crystal & system & theory & remark & quadrupole coupling C_Q of ¹⁷O [MHz] \\
\hline
a-InGaZnO4 at a low density of 4.75 g/cm³ & O atom (bonded to 1 In, 1 Ga and 1 Zn; 3.36 Å from the defect) at an O vacancy holding one H (charge -1; as H on metal; the missing O was bonded to 2 In, 1 Ga and 1 Zn; nearest metals Ga at 1.7 Å, Zn at 2.6 Å, In at 2.6 Å, In at 3.0 Å and Zn at 3.4 Å) & HSE06 on r²SCAN geometries & such values missed their lab check; a learned potential made the glass; it may ionize in a larger cell; metals trap two of the electrons, and in HSE06 such forms are almost never as stable as charge +1; includes a lasting rearrangement of the glass & 5.81 \\